Computed values

crystal  space group  case  functional  remark  result
amorphous In-Ga-Zn oxide (In:Ga:Zn = 5:1:6)  -  O atom (bonded to 4 In; 3.10 Å from the defect) at an O vacancy holding two H (charge +2; as one H on metal and a hydroxyl; the missing O was bonded to 3 In; nearest metals In at 2.0 Å, In at 2.3 Å, In at 2.6 Å, In at 2.9 Å and In at 3.3 Å)  HSE06 on r2SCAN geometries  such values missed their lab check; a learned potential made the glass  ¹⁷O quadrupole coupling C_Q (eQV_zz/h) 1.45 MHz
a-In–Ga–Zn–O with cation ratio In:Ga:Zn = 2:2:1  -  Ga atom (neighbours O at 1.86, 1.88 and 1.90 Å; H at 1.58 Å; nearest metal Zn at 3.08 Å; 1.58 Å from the defect) at interstitial H (charge -1; as H on metal; nearest metals Ga at 1.6 Å, In at 2.5 Å, Zn at 3.3 Å, Zn at 3.3 Å and In at 3.3 Å)  DFT-r2SCAN  not checked against measurements; a learned potential made the glass; usually not the lowest form at this charge; without the cell's charged background, about 0.2 eV higher per unit of positive charge; with the core hole its sign may differ  initial-state Ga 1s core-level shift (CLS) from the mean Ga binding energy in the defect-free film -0.21 eV; defect-induced initial-state shift in the Ga 1s binding energy of the same atom -0.31 eV
Ag  Fm-3m  free-standing 0.78 nm diameter [110] nanowire, 8 atoms per repeat, 300 K, current along the wire  DFT-r2SCAN  not checked against measurements  ballistic Landauer conductance 5.99 G₀; Sharvin conductance per unit cross section G_Sh/A 0.973 ×10¹⁵ S/m²; ballistic conductance per unit area normalised by its bulk value 1.07; σ/σ_bulk in the constant relaxation time approximation with τ = τ_bulk 1.03
transition state 2 of the Ge(SiH3)2(OH)-SiH3 + OH⁻ reaction in aqueous solution (Ge–Si scission, cluster model of SiGe)  -  3 further explicit waters, etchant at 1 mol/L, direct path with no adduct; at this point: H transfer  B3LYP-D4/C-PCM  -  Ge–Si(leaving group) distance 4.097 Å; imaginary frequency (absolute value) 1180 cm^-1